Simulation summary

amorphous InZnO_x (In/Zn = 1/1), O atom (bonded to 2 In and 2 Zn; 2.78 Å from the defect) at interstitial H (charge +1; as a hydroxyl; nearest metals Zn at 2.3 Å, Zn at 2.5 Å, In at 2.7 Å, Zn at 2.7 Å and In at 2.9 Å) | r²SCAN (remark: such values missed their lab check; a learned potential made the glass; includes a lasting rearrangement of the glass) | ¹⁷O quadrupolar coupling constant C_Q: -1.57 MHz | quadrupolar asymmetry: 0.76
the second intermediate in the aqueous cleavage of the Si-N bond of Si(NH2)2(OH)-NHSiH3 (a cluster model of silicon nitride) by water (helped by ethylenediamine), 3 further explicit waters, etchant at 1 mol/L, associative path; at this point: adduct | ωB97M-V/SMD//B3LYP-D4 | Wiberg bond order between the central Si and the leaving N: 0.74 | IAO atomic charge at the Si centre: 1.76 e | net atomic charge of the leaving N from IAO population analysis: -1.18 e
gas-phase reaction SiCp(OMe)3 → SiCp(OMe)2 + OMe | ωB97M(2)//PBE0-D3(BJ) (remark: not checked against measurements) | bond strength as the dissociation enthalpy at T = 298 K: 509.8 kJ/mol
AlN(0001), with NH2 on three in four of the top Al atoms and NH3 on the rest, reaction N-H* + Hf(MeCp)2Me2 → N-Hf(MeCp)Me2* + MeCpH (Hf(MeCp)2Me2 = dimethylbis(methylcyclopentadienyl)hafnium), 1.00 nm² cell, gas at 10 Pa | transition-state theory on rev-vdW-DF2//r²SCAN+rVV10 (remark: this method missed its lab check on sticking probabilities; a higher saddle may lie on the way; a lower path may exist; crowded by its periodic images; the polar slab has an unscreened field; with estimated vibrations) | base-10 logarithm of the unimolecular rate constant from the adsorbed state in s⁻¹ at 250 °C: -13.1
*CH3CH(CH3)NCHCH3 → *CH3CH(CH3)NCCH3 + *H on the Al/Ni-terminated NiAl(110) facet | harmonic transition-state theory on RPBE//rev-vdW-DF2 | log10 k_fwd (s⁻¹) at 200 °C: 1.4 | log10 k_fwd (s⁻¹) at 300 °C: 3.2 | log10 k_fwd (s⁻¹) at 400 °C: 4.5 | common logarithm of the rate constant of the back reaction in s⁻¹ per site, at 300 °C and unit coverages: 3.8 | log10 of the reactive sticking coefficient at 300 °C: -14.7
silicon oxidation by aqueous H2O2 in the cluster approximation (Si-Si bond of Si(OH)F2-SiH3), reactants plus 3 explicit H2O, etchant conc. 1 M, multistep oxidative route | ωB97M-V/SMD//B3LYP-D4 (remark: this method missed its lab check) | reactant complex (RC) electronic energy relative to infinitely separated reactants: -36.9 kJ/mol | electronic energy ΔE of transition state 1 (hydrogen transfer and Si–O bond formation) referenced to the free reactants: -14.4 kJ/mol | E_elec rel. to isolated reactants (INT, adduct): -19.4 kJ/mol | electronic energy of the second transition state relative to the separated reactants (Si-O forms, Si-Si breaks, O-O breaks and H transfer): 11.6 kJ/mol | electronic energy ΔE of the product complex referenced to the free reactants: -582.4 kJ/mol
missing O atom with H added, near the boundary of amorphous Al2O3 on amorphous In3GaZn2O8, 1.3 Å from interface 1 on the amorphous Al2O3 side | HSE (remark: one site in one model; the passivant doesn't stay bonded at the defect; its depth differs with its charge) | net spin moment of the cell at charge +3: 0.00 μB | shortest bond distance from the H atom, to a neighbouring O, charge state +3: 0.963 angstrom | IAO charge on the hydrogen atom (q = +3): 0.42 e
adsorbate-free Ir (111) facet, surface Ir atom (bonded to 9 Ir, and to 2 C of the adsorbate; 0.2 Å above the adsorbate-free surface's top heavy atom) beside intact adsorbed CpH, adsorbate coverage of 0.98 per nm² | r²SCAN+rVV10 | shortest Ir–Ir bond length: 2.70 angstrom | maximum bond distance r_max(Ir–Ir): 2.81 angstrom | shortest Ir–C bond length to the adsorbate: 2.17 angstrom | length of the longest iridium–carbon bond to the adsorbed species: 2.28 angstrom
adsorbate-free Rh (111) facet, C atom (in CO; bonded to O, and to 3 Rh of the surface; one of 2 alike) of reacted Mo(CO)6 (split into C4MoO4 (on Rh) and 2 × CO (on Rh)), adsorbate coverage of 1.01 per nm² | PBEsol ΔSCF on r²SCAN+rVV10 geometries (remark: its lab check passed, but had no case like this; other products may be lower) | C 1s binding energy (referenced to the Fermi level, calibrated to one measured line): 285.39 eV
In-Ga-Zn oxide (amorphous, 4:1:1 metal atomic ratio), H on metal at interstitial H (charge -1) | LAK on r²SCAN geometries (remark: such values missed their lab check, which had only other elements; a learned potential made the glass; some sites aren't minima in HSE06; some sites include a lasting rearrangement of the glass; most sites probably have a lower form) | mean abs(C_Q) for ²H over 16 sites: 0.055 MHz | min abs(C_Q) for ²H over 16 sites: 0.029 MHz | maximum magnitude of the ²H quadrupolar coupling constant C_Q over 16 sites: 0.080 MHz | 1σ width of the distribution of ²H quadrupolar coupling (C_Q) magnitudes over 16 sites: 0.016 MHz | size of the quadrupole coupling C_Q of ²H (mean over the 5 sites where it's bonded to 2 In): 0.058 MHz | size of the quadrupole coupling C_Q of ²H (mean over the 3 sites where it's bonded to 2 In and 1 Zn): 0.040 MHz
H-passivated Si(100)-2×1 with each dimer atom bonded to one H, reaction Si-H* + Ru(PhEt)(Et-chd) → Si-Ru(Et-chd)(PhEt·H)* (Ru(PhEt)(Et-chd) = (1-ethyl-1,4-cyclohexadiene)(ethylbenzene)ruthenium), slab cell with a surface area of 1.18 nm² | r²SCAN+rVV10 (remark: this method missed its lab check on barriers; a higher saddle may lie on the way; a lower path may exist; crowded by its periodic images) | activation energy from the adsorbed state: 1.15 eV | apparent activation energy relative to the separated reactants: 0.51 eV
splitting of adsorbed CN into adsorbed carbon and nitrogen atoms on the (0001) surface of ruthenium already carrying 5.9 nitrogen atoms per square nanometer, lateral cell area: 1.02 nm² | r²SCAN+rVV10//rev-vdW-DF2 (remark: the same calculation in rev-vdW-DF2 missed its lab check on clean surfaces' barriers) | reaction barrier measured from the adsorbed reactant: 2.48 eV | Ea of the reverse step, with the products adsorbed apart as the reference: 1.91 eV | ETS(covered) − ETS(clean), both relative to the gas phase: 1.71 eV
Hf(cyclo[C(CH2)CHCHCHCH]) adsorbed on Si-terminated HfSi(210) (axes b < c < a) | rev-vdW-DF2 | shortest interfacial Hf–Si bond, adsorbate Hf to surface Si: 2.57 angstrom | minimum Hf(ads)-Hf(surf) bond distance: 3.11 angstrom | shortest interfacial C–Hf bond, adsorbate C to surface Hf: 2.56 angstrom | longest intra-adsorbate Hf-C bond length: 2.60 angstrom | maximum C-C bond length within the adsorbate: 1.47 angstrom
α-quartz SiO2(0001) surface with a geminal silanol density of 9.7 nm⁻², ordered monolayer of the aminosilane C22H49NSi (O-H* + R-SiMe2(NMe2) → O-SiMe2R* + HNMe2, R = octadecyl), 2-molecule cell, 3.25 molecules/nm² | BEEF-vdW on rev-vdW-DF2 geometries (remark: not checked against measurements) | average reaction energy per adsorbate (uncoated surface and gas as reference, negative = favourable): -0.87 eV
clean monoclinic ZrO2(-111) surface, recoil ejection of O from the surface, O atom 0.45 Å below the topmost atom, with 3 O-Zr bonds to the surface, recoil along the outward surface normal, 1.33 nm² cell, 0 K | r²SCAN+rVV10 on r²SCAN geometries (remark: not checked against measurements) | frozen-geometry removal energy E_rem of neutral O: 9.47 eV
La/Nb co-substituted Pca2₁ ZrO2 (La on 6.25% of cation sites, Nb on 6.25% of cation sites), (001)-oriented film, ε = +2% (biaxial), one Zr28La2Nb2O64 special quasirandom structure, monodomain, x1 along the long cell axis, x3 along P referenced to fluorite | r²SCAN+rVV10 | clamped-ion piezoelectric coefficient e33: 0.60 C/m² | e33^int: -3.28 C/m² | elastic stiffness coefficient C33, clamped-ion contribution: 400 GPa
H-loss step CH2CCHC(CH2)O* → CH2C(O)CHCCH* + H* on the ScSi(010) slab (Sc/Si-terminated, bulk cell edges c < a < b) | RPBE//rev-vdW-DF2 (remark: not checked against measurements) | reaction energy for separately adsorbed reactants and products: 0.23 eV
an extra Ir atom in amorphous W39Si23N38, relaxed from the largest voids, mean over sites | RPBE on r²SCAN geometries (remark: the same calculation in r2SCAN missed its lab check; a learned potential made the glass; the glass settled further at some sites; single hops understate the barrier to diffusion) | Em of the easiest single hop: 1.48 eV | insertion energy at the transition state of the easiest hop, with respect to bulk Ir: 1.94 eV
cubic Y2O3 (Ia-3), Sb_Y, defect charge 0, at the Y position coordinated by 6 oxygen atoms at 2.28 Å | r²SCAN (remark: such values missed their lab check) | initial-state O 1s BE shift vs. the perfect crystal (avg. of 3 atoms, 2.1 Å from defect center): 0.65 eV | initial-state O 1s BE shift vs. the perfect crystal (avg. of 3 atoms, 2.5 Å from defect center): -0.20 eV
HfZrO4 (P-1), Ta_i, ordered alloy, at the chemical-potential limit that minimizes the defect formation energy, μ_Ta = 0 eV referenced to the element | r²SCAN with HSE06 band edges (remark: a lower state may be missing; not checked against measurements) | defect formation energy of the +3 charge state for EF at the valence band edge: -5.90 eV | defect formation energy of the +2 charge state for EF at the valence band edge: -2.70 eV | defect formation energy of the +1 charge state for EF at the valence band edge: 1.22 eV
SiMe3(OEt) adsorbed on TiN(111), with a full layer of O in the places of the next N, molecular adsorption, coverage 1.08 nm⁻² | r²SCAN+rVV10 (remark: an idealized termination; a bond of the surface opens) | q_ads (Bader, net): 0.15 e | adsorbate-induced work function change: -2.65 eV
dissociative attachment process e + ScCl2I → I⁻ + ScCl2 in the gas phase | B2GP-PLYP-D3(BJ)//ωB97X-D3(BJ) (remark: not checked against measurements) | thermodynamic threshold energy at 0 K: 0.99 eV
a-InGaZnO4 (low density, 5.53 g/cc), O atom (neighbours Ga at 1.86 Å (which has 4 O), Zn at 2.03 Å (4 O), In at 2.14 Å (5 O), In at 2.38 Å (5 O); 2.5 Å from the defect) at interstitial H (charge -1; as H on metal; nearest metals In at 1.8 Å, In at 2.0 Å, In at 3.3 Å, Zn at 3.4 Å and Ga at 3.4 Å) | r²SCAN (remark: not checked against measurements; a learned potential made the glass; usually not the lowest form at this charge; without the cell's charged background, about 0.2 eV higher per unit of positive charge; with the core hole its sign may differ) | initial-state O 1s core-level binding energy shift relative to the O average in the defect-free film: -0.05 eV | initial-state O 1s core-level binding energy shift relative to the same atom in the defect-free structure: -0.55 eV
diamond-cubic Ge (Fd-3m), Na_i, q = +1, defect density 1×10²⁰ cm⁻³, RTA at 300 K, without phonon-carrier scattering | PBEsol (partly with r²SCAN force constants) + T-matrix and Boltzmann transport (remark: the same calculation in r2SCAN missed its lab check on dopants that give free carriers; the host's gap nearly or wholly closes in this functional) | frequency below which phonons carry 50% of the heat: 1.1 THz | phonon MFP Λ at κ_cum/κL = 50%: 720 nm